Crystal & Symmetry & Case & Theory & Remark & Result \\
\hline
hexagonal LaRuZn & P6̄2m & (101̄0) surface plane, 6.0 Å slab & MS-B86bl & doubtful: it includes the strain energy of another functional's geometry & surface energy 1.1 J/m² \\
TlHBr2 & - & (100) film, about 7 Å thick (on the ordered crystal's own axes) & DFT-r2SCAN & - & electron affinity 3.1 eV \\
Mg2RuSn & P63/mmc & (0001) surface, 8.6 Å film & DFT-PBEsol & - & density of states within about 0.2 eV of the Fermi level 0.605 states/eV per atom \\
LaScPd2 & P4/mmm & (110) surface, 9.5 Å film & r2SCAN+SOC & - & work function 2.9 eV \\
ScAuGa & P-6m2 & - & DFT (LDA) & - & density of states within about 0.4 eV of the Fermi level 0.537 states/eV per atom \\
MgHfPtZn & F-43m & neutral Hf-on-Pt antisite, 32-atom cell & DFT-r2SCAN & - & mean outward shift of the defect site's first shell of neighbours 0.126 Å; largest shift of a host atom 0.162 Å \\
tetragonal Ge₂NbSc₂Ti & P4̄m2 & (001) surface plane, 14.6 Å slab & DFT-HSE06 & doubtful: it includes the strain energy of another functional's geometry & surface energy 1.0 J/m² \\
In4PAs3 & Pmn21 & (100) surface, 10.7 Å film & DFT-HSE06 & - & surface energy 0.6 J/m² \\
orthorhombic GeMnZr & Pnma & - & PBEsol+DMFT & - & largest lasting moment of a d shell in the paramagnet 2.121 μB; largest instantaneous moment of a d shell 2.754 μB \\
Zr4Ir3PtGa2Al2 & Imm2 & - & SOGGA & - & density of states within about 0.4 eV of the Fermi level 0.592 states/eV per atom \\
Sr3Si2As4 & C2/c & (001) surface, 6.2 Å film & DFT-HSE06 & - & theoretical smallest direct gap 1.780 eV \\
ZrPdIn2 & - & (001) film, about 10 Å thick (on the ordered crystal's own axes), with Al for the outermost In & DFT-HSE06 & - & work function 4.1 eV \\